Computed values

H absorbed interstitially just beneath the CoSi2(110) surface with Co/Si termination, H coverage 9.9 atoms/nm² (8 per cell), most weakly bound atom at its most stable site 2.15–4.3 Å below the surface, the rest staying adsorbed | rev-vdW-DF2 (remark: this method missed its lab check on pure metals; reference state: metastable, as a structure with another adatom moved lies lower) | relative energy vs. surface H 1.24 eV
Mo(110) (clean), band of the antisymmetric deformation of CH3 bonded to Pt (mixed with the antisymmetric deformation of CH3 bonded to two Mo and Pt; 2 modes per cell) at the reacting site after the step Pt(MeCp)Me3 → Pt(MeCp)Me2* + Me*, cell area 1.1 nm² | r2SCAN+rVV10 (remark: such values missed their lab check in r2SCAN+rVV10; other bonds also changed, which the equation doesn't show; the product may have lower forms) | min. harmonic freq. in the band 1439 cm⁻¹ | max. harmonic freq. in the band 1460 cm⁻¹